Calculated properties

| formula | system | theory | remark | log10 of the uptake rate on oxidised Mo over that on SiO2 (150 °C) | log10 of the uptake rate on oxidised Mo over that on SiO2 (250 °C) |
|---|---|---|---|---|---|
| amorphous MoO3 (a proxy for native Mo oxide) versus amorphous SiO2 at OH coverages of 4.1 and 4.1 nm⁻² respectively | initial uptake of HfCl4 after the inhibitor acetic acid (100 Pa; a layer with a one-molecule gap in each cell wherever it stays), precursor at 10 Pa | transition-state theory on HSE06-D3(BJ)//r²SCAN+rVV10 (no better than guessing on published processes) | r2SCAN+rVV10 missed its lab check on sticking probabilities; first steps on ideal surfaces, not a film's selectivity; one patch of a glass that a learned potential made; the slab has a lower form; this approach missed its lab check on selectivity; uptake on SiO2 may be too low; uptake on oxidised Mo is rough | 0.1 | 0.4 |